Relaxed structures from a DFT study of interstitial B at the Σ3 (111)[1-10] symmetric tilt grain boundary in fluorite NiSi2

They can include metastable forms and reference structures, such as a clean host or a free molecule. Learned potentials proposed many of the starting structures, and made any amorphous part.

A periodic cell (70 Ni and 140 Si atoms), relaxed in r2SCAN with the first 14 atoms held:
210
Lattice="9.5214 -3.2983 0 7.6171 6.5966 0 0 0 32.7343" pbc="T T T"
Si 1.904 0 1.201
Si 5.713 0 1.201
Si 9.521 0 1.201
Si 3.809 3.298 1.201
Si 7.617 3.298 1.201
Si 11.426 3.298 1.201
Si 15.234 3.298 1.201
Si 1.904 0 31.534
Si 5.713 0 31.534
Si 9.521 0 31.534
Si 3.809 3.298 31.534
Si 7.617 3.298 31.534
Si 11.426 3.298 31.534
Si 15.234 3.298 31.534
Ni 3.808 -1.098 2.081
Ni 7.617 -1.097 2.081
Ni 11.425 -1.096 2.081
Ni 5.713 2.2 2.081
Ni 9.521 2.201 2.081
Ni 13.33 2.2 2.08
Ni 7.617 5.499 2.081
Si 9.522 -2.196 2.658
Si 3.808 1.101 2.655
Si 7.618 1.102 2.66
Si 11.425 1.103 2.66
Si 5.713 4.4 2.658
Si 9.521 4.399 2.66
Si 13.33 4.4 2.658
Si 3.803 -1.105 4.311
Si 7.614 -1.105 4.312
Si 11.424 -1.1 4.311
Si 5.713 2.192 4.311
Si 9.519 2.194 4.311
Si 13.328 2.194 4.311
Si 7.614 5.493 4.311
Ni 9.521 -2.201 5.112
Ni 3.807 1.095 5.107
Ni 7.62 1.093 5.117
Ni 11.423 1.1 5.117
Ni 5.712 4.391 5.111
Ni 9.516 4.392 5.116
Ni 13.325 4.393 5.111
Si 1.903 -0.004 5.832
Si 5.71 -0.004 5.831
Si 9.523 -0.005 5.842
Si 3.806 3.292 5.832
Si 7.613 3.291 5.841
Si 11.422 3.297 5.842
Si 15.232 3.293 5.829
Si 9.52 -2.207 7.417
Si 3.804 1.091 7.412
Si 7.618 1.087 7.422
Si 11.421 1.098 7.422
Si 5.707 4.387 7.417
Si 9.51 4.387 7.421
Si 13.323 4.392 7.417
Ni 1.902 -0.011 8.178
Ni 5.711 -0.005 8.177
Ni 9.529 -0.012 8.197
Ni 3.801 3.29 8.178
Ni 7.604 3.282 8.197
Ni 11.419 3.302 8.198
Ni 15.23 3.29 8.175
Si 7.614 -1.107 8.942
Si 13.327 2.19 8.943
Si 7.615 5.489 8.942
Si 3.808 -1.092 8.967
Si 11.434 -1.117 8.966
Si 5.696 2.186 8.965
Si 9.518 2.191 8.955
Si 1.898 -0.011 10.531
Si 5.709 -0.011 10.53
Si 9.532 -0.015 10.546
Si 3.802 3.288 10.53
Si 7.6 3.275 10.546
Si 11.415 3.304 10.547
Si 15.229 3.287 10.521
Ni 7.623 -1.115 11.238
Ni 13.322 2.201 11.238
Ni 7.601 5.478 11.238
Ni 3.804 -1.081 11.28
Ni 11.444 -1.125 11.279
Ni 5.682 2.174 11.276
Ni 9.515 2.188 11.261
Si 9.517 -2.215 12.036
Si 7.609 1.088 12.04
Si 11.423 1.088 12.04
Si 5.701 4.388 12.035
Si 9.516 4.39 12.04
Si 13.33 4.391 12.035
Si 3.804 1.088 12.258
Si 7.647 -1.118 13.685
Si 3.805 -1.001 13.75
Si 9.515 2.182 13.714
Si 13.306 2.213 13.685
Si 7.592 5.449 13.687
Si 11.522 -1.178 13.755
Si 5.605 2.124 13.752
Ni 9.557 -2.239 14.269
Ni 11.427 1.05 14.272
Ni 7.579 1.093 14.271
Ni 5.666 4.356 14.268
Ni 9.541 4.404 14.272
Ni 13.324 4.427 14.268
Si 9.503 -0.023 15.142
Si 7.61 3.297 15.143
Si 11.432 3.276 15.142
Si 15.228 3.282 15.145
Si 1.92 -0.011 15.166
Si 5.689 0.002 15.162
Si 3.796 3.264 15.164
Ni 3.804 1.087 16.078
Si 9.511 -0.022 17.549
Si 7.607 3.287 17.55
Si 11.423 3.281 17.55
Si 1.939 0.005 17.564
Si 5.665 0.011 17.562
Si 3.798 3.233 17.563
Si 15.227 3.281 17.553
Ni 9.532 -2.225 18.428
Ni 7.594 1.084 18.426
Ni 11.423 1.067 18.426
Ni 5.689 4.367 18.428
Ni 9.524 4.391 18.427
Ni 13.32 4.4 18.427
Ni 3.8 1.081 18.504
Si 7.623 -1.12 19.017
Si 9.513 2.18 18.995
Si 13.317 2.193 19.017
Si 7.601 5.468 19.017
Si 3.802 -1.134 19.068
Si 11.403 -1.11 19.069
Si 5.718 2.189 19.069
Si 9.518 -2.214 20.666
Si 3.803 1.087 20.717
Si 7.61 1.085 20.663
Si 11.423 1.086 20.663
Si 5.704 4.385 20.665
Si 9.516 4.389 20.664
Si 13.326 4.389 20.665
Ni 3.804 -1.117 21.489
Ni 7.617 -1.115 21.469
Ni 11.416 -1.109 21.489
Ni 5.712 2.189 21.489
Ni 9.516 2.187 21.457
Ni 13.325 2.193 21.469
Ni 7.606 5.482 21.469
Si 1.892 -0.016 22.204
Si 5.715 -0.016 22.204
Si 9.514 -0.008 22.2
Si 3.804 3.295 22.204
Si 7.616 3.287 22.2
Si 11.419 3.282 22.2
Si 15.229 3.286 22.2
Si 3.804 -1.112 23.79
Si 7.614 -1.11 23.779
Si 11.418 -1.108 23.79
Si 5.71 2.191 23.79
Si 9.516 2.189 23.773
Si 13.325 2.191 23.779
Si 7.61 5.486 23.779
Ni 9.513 -0.006 24.55
Ni 11.418 3.284 24.55
Ni 15.228 3.289 24.549
Ni 1.895 -0.012 24.551
Ni 5.709 -0.011 24.552
Ni 3.802 3.292 24.552
Ni 7.615 3.289 24.55
Si 9.513 -2.207 25.316
Si 3.801 1.09 25.315
Si 7.61 1.091 25.319
Si 11.417 1.089 25.319
Si 5.708 4.388 25.316
Si 9.515 4.387 25.319
Si 13.322 4.386 25.316
Si 1.897 -0.008 26.901
Si 5.707 -0.008 26.902
Si 9.514 -0.006 26.901
Si 3.802 3.292 26.901
Si 7.612 3.291 26.901
Si 11.418 3.29 26.901
Si 15.227 3.291 26.901
Ni 9.515 -2.205 27.622
Ni 3.802 1.093 27.619
Ni 7.611 1.093 27.624
Ni 11.419 1.092 27.625
Ni 5.708 4.39 27.622
Ni 9.516 4.391 27.625
Ni 13.322 4.39 27.622
Si 3.803 -1.106 28.423
Si 7.61 -1.107 28.424
Si 11.42 -1.107 28.423
Si 5.706 2.192 28.423
Si 9.515 2.192 28.425
Si 13.324 2.191 28.424
Si 7.611 5.491 28.424
Si 9.521 -2.197 30.077
Si 3.808 1.101 30.076
Si 7.616 1.101 30.078
Si 11.425 1.101 30.079
Si 5.712 4.399 30.077
Si 9.521 4.399 30.078
Si 13.329 4.399 30.077
Ni 3.808 -1.098 30.653
Ni 7.616 -1.099 30.653
Ni 11.425 -1.098 30.653
Ni 5.712 2.2 30.653
Ni 9.521 2.2 30.655
Ni 13.33 2.2 30.653
Ni 7.616 5.499 30.653

A periodic cell (70 Ni and 140 Si atoms), relaxed in r2SCAN with the first 14 atoms held:
210
Lattice="9.5214 -3.2983 0 7.6171 6.5966 0 0 0 32.7343" pbc="T T T"
Si 1.904 0 1.201
Si 5.713 0 1.201
Si 9.521 0 1.201
Si 3.809 3.298 1.201
Si 7.617 3.298 1.201
Si 11.426 3.298 1.201
Si 15.234 3.298 1.201
Si 1.904 0 31.534
Si 5.713 0 31.534
Si 9.521 0 31.534
Si 3.809 3.298 31.534
Si 7.617 3.298 31.534
Si 11.426 3.298 31.534
Si 15.234 3.298 31.534
Ni 3.808 -1.098 2.077
Ni 7.617 -1.097 2.076
Ni 11.425 -1.098 2.074
Ni 5.713 2.2 2.078
Ni 9.52 2.201 2.075
Ni 13.33 2.2 2.073
Ni 7.617 5.499 2.077
Si 11.425 1.102 2.648
Si 13.33 4.399 2.649
Si 9.521 -2.196 2.652
Si 3.808 1.102 2.65
Si 7.618 1.102 2.652
Si 5.713 4.4 2.651
Si 9.521 4.4 2.652
Si 3.809 -1.096 4.304
Si 7.617 -1.099 4.304
Si 11.423 -1.1 4.302
Si 5.715 2.197 4.306
Si 9.521 2.2 4.303
Si 13.33 2.198 4.301
Si 7.618 5.495 4.304
Ni 9.519 -2.2 5.103
Ni 3.807 1.106 5.103
Ni 7.62 1.098 5.108
Ni 11.425 1.1 5.098
Ni 5.712 4.397 5.1
Ni 9.524 4.399 5.103
Ni 13.33 4.397 5.097
Si 1.903 0.002 5.824
Si 5.71 -0.001 5.817
Si 9.526 -0.001 5.826
Si 13.328 0.005 5.828
Si 7.618 3.301 5.821
Si 11.428 3.298 5.822
Si 15.233 3.296 5.823
Si 9.524 -2.2 7.406
Si 3.809 1.107 7.405
Si 7.624 1.098 7.41
Si 11.43 1.1 7.401
Si 5.715 4.396 7.404
Si 9.529 4.399 7.404
Si 13.334 4.396 7.4
Ni 1.908 0.002 8.17
Ni 5.711 -0.001 8.158
Ni 9.536 -0.003 8.178
Ni 13.329 0.011 8.181
Ni 7.624 3.303 8.166
Ni 11.437 3.295 8.169
Ni 15.236 3.293 8.172
Si 3.812 -1.102 8.932
Si 7.62 -1.1 8.921
Si 5.715 2.199 8.922
Si 9.53 2.203 8.93
Si 7.623 5.499 8.94
Si 11.436 -1.103 8.952
Si 13.336 2.204 8.962
Si 1.91 -0.001 10.515
Si 5.71 -0.004 10.5
Si 9.541 -0.006 10.519
Si 13.336 0.011 10.526
Si 7.623 3.305 10.509
Si 11.436 3.298 10.514
Si 15.236 3.297 10.519
Ni 3.808 -1.107 11.232
Ni 7.622 -1.097 11.211
Ni 5.715 2.2 11.214
Ni 9.531 2.204 11.231
Ni 11.449 -1.112 11.273
Ni 13.336 2.217 11.291
Ni 7.623 5.499 11.251
Si 9.514 -2.188 12.039
Si 7.615 1.1 11.999
Si 11.429 1.098 12.047
Si 5.722 4.385 12.048
Si 9.532 4.402 12.048
Si 3.844 1.074 12.055
Si 13.334 4.433 12.061
Si 7.605 -1.121 13.635
Si 5.702 2.195 13.635
Si 9.55 2.203 13.633
Si 3.804 -1.108 13.69
Si 11.446 -1.11 13.702
Si 13.334 2.185 13.741
Si 7.616 5.518 13.679
Ni 7.651 1.109 14.223
Ni 9.529 -2.186 14.268
Ni 3.8 1.095 14.286
Ni 11.419 1.09 14.281
Ni 5.723 4.398 14.277
Ni 9.494 4.373 14.278
Ni 13.324 4.37 14.289
Si 9.545 -0.03 15.13
Si 7.596 3.326 15.127
Si 11.409 3.293 15.15
Si 1.893 -0.013 15.151
Si 3.819 3.288 15.159
Si 15.241 3.305 15.154
Si 7.279 0.894 16.314
Si 5.606 -0.073 17.613
Si 1.861 -0.02 17.557
Si 9.526 -0.039 17.565
Si 3.786 3.272 17.559
Si 7.584 3.314 17.56
Si 11.39 3.272 17.556
Si 15.214 3.273 17.559
Ni 3.793 1.057 18.437
Ni 11.394 1.072 18.438
Ni 5.691 4.356 18.445
Ni 9.474 4.368 18.437
Ni 13.297 4.38 18.432
Ni 9.482 -2.2 18.452
Ni 7.639 1.106 18.477
Si 11.417 -1.136 19.043
Si 13.307 2.172 19.013
Si 3.744 -1.149 19.07
Si 7.577 -1.131 19.095
Si 5.674 2.171 19.096
Si 9.533 2.195 19.097
Si 7.579 5.496 19.052
Si 9.498 -2.215 20.689
Si 3.782 1.076 20.685
Si 7.604 1.087 20.721
Si 11.402 1.08 20.678
Si 5.692 4.377 20.682
Si 9.488 4.376 20.683
Si 13.302 4.376 20.68
Ni 3.78 -1.123 21.483
Ni 7.588 -1.115 21.49
Ni 11.408 -1.121 21.481
Ni 5.689 2.173 21.489
Ni 9.505 2.184 21.505
Ni 13.307 2.18 21.468
Ni 7.593 5.482 21.487
Si 1.881 -0.018 22.218
Si 5.681 -0.025 22.225
Si 9.507 -0.022 22.219
Si 13.31 -0.016 22.212
Si 7.594 3.286 22.224
Si 11.41 3.279 22.22
Si 15.21 3.28 22.213
Si 3.789 -1.115 23.795
Si 7.596 -1.113 23.798
Si 11.409 -1.116 23.794
Si 5.693 2.182 23.798
Si 9.505 2.186 23.806
Si 13.31 2.185 23.785
Si 7.598 5.483 23.796
Ni 1.885 -0.015 24.561
Ni 5.691 -0.016 24.567
Ni 9.503 -0.017 24.561
Ni 13.311 -0.012 24.555
Ni 7.595 3.285 24.564
Ni 11.411 3.284 24.563
Ni 15.212 3.284 24.556
Si 9.501 -2.215 25.326
Si 3.788 1.088 25.328
Si 7.598 1.084 25.327
Si 11.407 1.085 25.326
Si 5.692 4.385 25.327
Si 9.503 4.383 25.328
Si 13.312 4.384 25.331
Si 1.889 -0.01 26.91
Si 5.697 -0.01 26.912
Si 9.507 -0.011 26.91
Si 13.315 -0.009 26.908
Si 7.602 3.29 26.912
Si 11.412 3.288 26.912
Si 15.218 3.288 26.908
Ni 9.506 -2.209 27.629
Ni 3.793 1.092 27.631
Ni 7.604 1.091 27.63
Ni 11.412 1.089 27.629
Ni 5.698 4.39 27.63
Ni 9.508 4.388 27.63
Ni 13.316 4.388 27.634
Si 3.795 -1.107 28.429
Si 7.604 -1.108 28.429
Si 11.411 -1.109 28.43
Si 5.7 2.191 28.428
Si 9.509 2.19 28.429
Si 13.316 2.189 28.431
Si 7.605 5.488 28.429
Si 9.519 -2.198 30.082
Si 3.805 1.101 30.083
Si 7.614 1.1 30.083
Si 11.423 1.1 30.083
Si 5.71 4.399 30.084
Si 9.518 4.399 30.083
Si 13.327 4.398 30.084
Ni 3.806 -1.098 30.657
Ni 7.615 -1.099 30.657
Ni 11.423 -1.098 30.657
Ni 5.71 2.2 30.656
Ni 9.519 2.2 30.657
Ni 13.328 2.199 30.659
Ni 7.615 5.498 30.657

A slab (70 Ni and 140 Si atoms), relaxed in r2SCAN with the first 14 atoms held:
210
Lattice="9.5214 -3.2983 0 7.6171 6.5966 0 0 0 43.03" pbc="T T F"
Si 1.901 0.006 20.323
Si 5.709 0.006 20.323
Si 9.518 0.006 20.323
Si 13.326 0.006 20.323
Si 7.613 3.304 20.323
Si 11.422 3.304 20.323
Si 15.231 3.304 20.323
Si 1.901 0.006 22.709
Si 5.709 0.006 22.709
Si 9.518 0.006 22.709
Si 13.326 0.006 22.709
Si 7.613 3.304 22.709
Si 11.422 3.304 22.709
Si 15.231 3.304 22.709
Si 9.526 2.212 5.722
Si 1.911 0.026 6.46
Si 5.705 0.005 6.461
Si 3.827 3.3 6.459
Si 15.24 3.31 6.493
Si 9.523 -0.023 6.615
Si 7.592 3.332 6.611
Si 11.464 3.323 6.615
Ni 7.597 1.102 7.147
Ni 11.453 1.094 7.148
Ni 9.529 4.436 7.146
Ni 9.52 -2.187 7.202
Ni 3.814 1.111 7.217
Ni 5.719 4.416 7.202
Ni 13.338 4.406 7.205
Si 3.807 -1.077 7.9
Si 7.603 -1.076 7.905
Si 11.444 -1.086 7.9
Si 5.712 2.201 7.899
Si 13.336 2.19 7.905
Si 7.64 5.521 7.904
Si 11.36 1.146 9.417
Si 7.69 1.155 9.418
Si 9.531 4.327 9.416
Si 9.522 -2.175 9.482
Si 3.814 1.11 9.497
Si 5.73 4.406 9.482
Si 13.328 4.398 9.485
Ni 3.823 -1.091 10.265
Ni 7.612 -1.086 10.262
Ni 11.426 -1.094 10.264
Ni 5.716 2.218 10.263
Ni 13.339 2.199 10.262
Ni 7.63 5.517 10.261
Ni 9.527 2.21 10.36
Si 1.916 -0.009 11.008
Si 5.732 0.027 11.008
Si 9.522 0.018 11.022
Si 13.315 0.015 11.008
Si 7.63 3.309 11.021
Si 11.427 3.302 11.022
Si 15.239 3.31 11.02
Si 3.818 -1.092 12.572
Si 7.619 -1.087 12.574
Si 11.422 -1.093 12.572
Si 5.714 2.216 12.571
Si 9.524 2.209 12.617
Si 13.331 2.208 12.573
Si 7.622 5.507 12.573
Ni 1.911 0.007 13.353
Ni 5.717 0.018 13.353
Ni 9.521 -0.003 13.372
Ni 13.325 0.01 13.352
Ni 7.608 3.319 13.371
Ni 11.441 3.314 13.372
Ni 15.236 3.309 13.357
Si 9.526 -2.197 14.128
Si 3.81 1.111 14.119
Si 7.619 1.115 14.123
Si 11.423 1.11 14.124
Si 5.704 4.411 14.127
Si 9.526 4.407 14.124
Si 13.338 4.417 14.127
Si 1.904 0.007 15.699
Si 5.712 0.011 15.699
Si 9.519 0.003 15.71
Si 13.326 0.008 15.698
Si 7.611 3.311 15.709
Si 11.428 3.309 15.709
Si 15.233 3.308 15.703
Ni 9.521 -2.196 16.433
Ni 3.806 1.108 16.424
Ni 7.615 1.11 16.426
Ni 11.422 1.108 16.427
Ni 5.704 4.408 16.432
Ni 9.519 4.405 16.426
Ni 13.332 4.412 16.433
Si 3.806 -1.089 17.219
Si 7.619 -1.088 17.221
Si 11.424 -1.091 17.219
Si 5.71 2.208 17.218
Si 9.519 2.208 17.22
Si 13.324 2.212 17.221
Si 7.614 5.502 17.221
Si 9.52 -2.196 18.883
Si 3.806 1.103 18.879
Si 7.615 1.103 18.881
Si 11.423 1.103 18.881
Si 5.71 4.401 18.883
Si 9.519 4.401 18.88
Si 13.328 4.402 18.883
Ni 3.806 -1.095 19.445
Ni 7.616 -1.095 19.447
Ni 11.424 -1.095 19.445
Ni 5.71 2.202 19.445
Ni 9.519 2.203 19.446
Ni 13.327 2.203 19.447
Ni 7.615 5.5 19.447
Ni 3.806 -1.095 23.583
Ni 7.614 -1.096 23.583
Ni 11.423 -1.096 23.583
Ni 5.71 2.202 23.583
Ni 9.518 2.203 23.582
Ni 13.327 2.202 23.583
Ni 7.614 5.501 23.583
Si 9.518 -2.195 24.148
Si 3.805 1.103 24.149
Si 7.614 1.103 24.148
Si 11.422 1.103 24.148
Si 5.71 4.401 24.148
Si 9.518 4.401 24.148
Si 13.327 4.401 24.148
Si 3.807 -1.09 25.808
Si 7.616 -1.09 25.808
Si 11.424 -1.09 25.808
Si 5.712 2.208 25.808
Si 9.52 2.208 25.808
Si 13.329 2.208 25.808
Si 7.616 5.506 25.808
Ni 9.52 -2.19 26.598
Ni 3.807 1.108 26.599
Ni 7.616 1.108 26.598
Ni 11.424 1.108 26.598
Ni 5.711 4.406 26.598
Ni 9.52 4.406 26.598
Ni 13.328 4.406 26.598
Si 1.903 0.008 27.327
Si 5.712 0.008 27.327
Si 9.521 0.009 27.327
Si 13.329 0.009 27.327
Si 7.616 3.307 27.327
Si 11.425 3.307 27.327
Si 15.233 3.307 27.327
Si 9.526 -2.187 28.901
Si 3.814 1.111 28.901
Si 7.622 1.111 28.901
Si 11.431 1.111 28.901
Si 5.718 4.41 28.901
Si 9.526 4.41 28.901
Si 13.335 4.41 28.901
Ni 1.91 0.012 29.672
Ni 5.719 0.012 29.672
Ni 9.527 0.012 29.672
Ni 13.336 0.012 29.672
Ni 7.623 3.31 29.672
Ni 11.431 3.31 29.672
Ni 15.24 3.31 29.672
Si 3.815 -1.088 30.45
Si 7.623 -1.088 30.45
Si 11.432 -1.088 30.45
Si 5.719 2.21 30.45
Si 9.527 2.21 30.45
Si 13.336 2.21 30.45
Si 7.623 5.508 30.45
Si 1.916 0.014 32.003
Si 5.724 0.013 32.003
Si 9.533 0.014 32.003
Si 13.342 0.014 32.003
Si 7.629 3.312 32.003
Si 11.437 3.312 32.003
Si 15.246 3.312 32.003
Ni 3.821 -1.085 32.773
Ni 7.63 -1.086 32.773
Ni 11.438 -1.085 32.773
Ni 5.726 2.213 32.773
Ni 9.534 2.213 32.773
Ni 13.343 2.213 32.773
Ni 7.63 5.511 32.773
Si 9.534 -2.185 33.555
Si 3.821 1.113 33.555
Si 7.63 1.113 33.555
Si 11.439 1.114 33.555
Si 5.726 4.412 33.555
Si 9.534 4.412 33.555
Si 13.343 4.412 33.555
Si 3.824 -1.081 35.144
Si 7.633 -1.081 35.144
Si 11.441 -1.081 35.144
Si 5.728 2.218 35.144
Si 9.537 2.218 35.144
Si 13.345 2.218 35.144
Si 7.633 5.516 35.144
Ni 9.537 -2.181 35.836
Ni 3.824 1.118 35.836
Ni 7.632 1.118 35.836
Ni 11.441 1.118 35.836
Ni 5.728 4.416 35.836
Ni 9.537 4.416 35.836
Ni 13.345 4.416 35.836
Si 1.921 0.017 36.543
Si 5.73 0.017 36.543
Si 9.538 0.017 36.543
Si 13.347 0.017 36.543
Si 7.634 3.315 36.543
Si 11.442 3.315 36.543
Si 15.251 3.315 36.543

A slab (1 B, 70 Ni and 140 Si atoms), relaxed in r2SCAN with the first 14 atoms held:
211
Lattice="9.5214 -3.2983 0 7.6171 6.5966 0 0 0 43.03" pbc="T T F"
Si 1.901 0.006 20.323
Si 5.709 0.006 20.323
Si 9.518 0.006 20.323
Si 13.326 0.006 20.323
Si 7.613 3.304 20.323
Si 11.422 3.304 20.323
Si 15.231 3.304 20.323
Si 1.901 0.006 22.709
Si 5.709 0.006 22.709
Si 9.518 0.006 22.709
Si 13.326 0.006 22.709
Si 7.613 3.304 22.709
Si 11.422 3.304 22.709
Si 15.231 3.304 22.709
Si 1.92 0.014 6.489
Si 5.729 0.014 6.49
Si 9.537 0.014 6.489
Si 3.824 3.313 6.49
Si 7.633 3.313 6.49
Si 11.441 3.313 6.49
Si 15.25 3.313 6.489
Ni 9.536 -2.183 7.196
Ni 3.823 1.115 7.196
Ni 7.631 1.115 7.196
Ni 11.44 1.115 7.196
Ni 5.727 4.413 7.197
Ni 9.536 4.413 7.196
Ni 13.344 4.413 7.196
Si 3.823 -1.083 7.888
Si 7.632 -1.083 7.888
Si 11.44 -1.083 7.888
Si 5.728 2.215 7.888
Si 9.536 2.215 7.888
Si 13.345 2.215 7.888
Si 7.632 5.513 7.888
Si 9.533 -2.187 9.477
Si 3.821 1.111 9.477
Si 7.629 1.111 9.477
Si 11.438 1.111 9.477
Si 5.725 4.409 9.477
Si 9.534 4.409 9.477
Si 13.342 4.409 9.477
Ni 3.82 -1.088 10.259
Ni 7.629 -1.088 10.259
Ni 11.437 -1.088 10.259
Ni 5.725 2.21 10.259
Ni 9.533 2.21 10.259
Ni 13.342 2.21 10.259
Ni 7.629 5.509 10.259
Si 1.915 0.011 11.03
Si 5.724 0.011 11.03
Si 9.532 0.011 11.03
Si 13.341 0.011 11.03
Si 7.628 3.309 11.03
Si 11.436 3.309 11.03
Si 15.245 3.309 11.03
Si 3.814 -1.09 12.582
Si 7.622 -1.09 12.582
Si 11.431 -1.09 12.582
Si 5.718 2.208 12.582
Si 9.527 2.208 12.582
Si 13.335 2.208 12.582
Si 7.622 5.506 12.582
Ni 1.909 0.01 13.361
Ni 5.718 0.01 13.361
Ni 9.526 0.01 13.361
Ni 13.335 0.01 13.361
Ni 7.622 3.308 13.361
Ni 11.431 3.308 13.361
Ni 15.239 3.308 13.361
Si 9.526 -2.189 14.131
Si 3.813 1.109 14.131
Si 7.621 1.109 14.131
Si 11.43 1.109 14.131
Si 5.717 4.408 14.131
Si 9.526 4.408 14.131
Si 13.334 4.408 14.131
Si 1.903 0.007 15.705
Si 5.712 0.007 15.705
Si 9.52 0.007 15.705
Si 13.329 0.007 15.705
Si 7.616 3.305 15.705
Si 11.424 3.306 15.705
Si 15.233 3.305 15.705
Ni 9.519 -2.192 16.434
Ni 3.807 1.107 16.434
Ni 7.615 1.107 16.434
Ni 11.424 1.107 16.434
Ni 5.711 4.405 16.434
Ni 9.519 4.405 16.434
Ni 13.328 4.405 16.434
Si 3.807 -1.091 17.224
Si 7.616 -1.091 17.224
Si 11.424 -1.091 17.224
Si 5.711 2.207 17.224
Si 9.52 2.207 17.224
Si 13.328 2.207 17.224
Si 7.615 5.505 17.224
Si 9.518 -2.196 18.884
Si 3.805 1.102 18.884
Si 7.614 1.103 18.884
Si 11.422 1.103 18.884
Si 5.71 4.401 18.884
Si 9.518 4.401 18.884
Si 13.327 4.401 18.884
Ni 3.806 -1.096 19.449
Ni 7.614 -1.095 19.449
Ni 11.422 -1.096 19.45
Ni 5.71 2.202 19.45
Ni 9.518 2.202 19.449
Ni 13.327 2.202 19.449
Ni 7.614 5.501 19.45
Ni 3.806 -1.095 23.585
Ni 7.616 -1.095 23.588
Ni 11.422 -1.095 23.587
Ni 5.711 2.204 23.588
Ni 9.519 2.203 23.587
Ni 13.327 2.201 23.586
Ni 7.613 5.503 23.588
Si 3.806 1.104 24.149
Si 9.517 4.402 24.148
Si 13.327 4.4 24.146
Si 9.519 -2.195 24.156
Si 7.615 1.103 24.153
Si 11.422 1.102 24.153
Si 5.71 4.402 24.155
Si 3.803 -1.087 25.811
Si 7.615 -1.089 25.814
Si 11.42 -1.087 25.813
Si 5.711 2.212 25.814
Si 9.515 2.211 25.814
Si 13.326 2.206 25.812
Si 7.609 5.512 25.813
Ni 9.519 -2.186 26.616
Ni 3.806 1.113 26.6
Ni 7.613 1.108 26.609
Ni 11.419 1.111 26.61
Ni 5.707 4.408 26.615
Ni 9.512 4.413 26.6
Ni 13.325 4.404 26.595
Si 1.905 0.013 27.33
Si 5.707 0.006 27.323
Si 9.517 0.012 27.34
Si 13.324 0.01 27.332
Si 7.614 3.309 27.332
Si 11.417 3.313 27.325
Si 15.229 3.311 27.332
Si 9.525 -2.18 28.918
Si 3.812 1.116 28.904
Si 7.613 1.109 28.912
Si 11.419 1.118 28.912
Si 5.709 4.413 28.916
Si 9.512 4.419 28.904
Si 13.325 4.404 28.9
Ni 1.918 0.021 29.676
Ni 5.709 -0.004 29.661
Ni 9.52 0.019 29.69
Ni 13.324 0.015 29.68
Ni 7.615 3.308 29.677
Ni 11.41 3.322 29.664
Ni 15.234 3.317 29.677
Si 5.708 2.195 30.435
Si 13.315 2.222 30.436
Si 7.626 5.515 30.437
Si 3.809 -1.088 30.473
Si 7.615 -1.081 30.465
Si 11.421 -1.086 30.47
Si 9.522 2.215 30.47
Si 1.923 0.027 32.02
Si 5.716 -0.006 32.007
Si 9.525 0.02 32.036
Si 13.32 0.016 32.015
Si 7.623 3.304 32.013
Si 11.409 3.322 32.01
Si 15.238 3.325 32.013
Ni 5.711 2.18 32.73
Ni 13.307 2.236 32.73
Ni 7.643 5.522 32.734
Ni 3.815 -1.087 32.801
Ni 7.62 -1.078 32.78
Ni 11.426 -1.079 32.792
Ni 9.522 2.217 32.79
Si 5.71 4.409 33.411
Si 9.518 -2.183 33.578
Si 3.811 1.116 33.583
Si 7.617 1.116 33.6
Si 11.428 1.118 33.6
Si 9.52 4.413 33.585
Si 13.337 4.413 33.6
Si 5.702 2.189 35.125
Si 13.322 2.231 35.126
Si 7.648 5.532 35.147
Si 3.799 -1.063 35.221
Si 7.641 -1.069 35.191
Si 11.422 -1.105 35.229
Si 9.537 2.244 35.203
Ni 5.71 4.402 35.578
Ni 9.566 -2.226 35.847
Ni 3.761 1.099 35.852
Ni 7.625 1.148 35.885
Ni 11.444 1.12 35.88
Ni 13.359 4.414 35.876
Ni 9.518 4.498 35.856
B 1.919 0.032 36.047
Si 5.698 0.032 36.6
Si 9.53 -0.01 36.601
Si 11.417 3.34 36.601
Si 15.263 3.189 36.68
Si 3.902 3.356 36.688
Si 7.532 3.395 36.684
Si 5.71 4.406 38.013
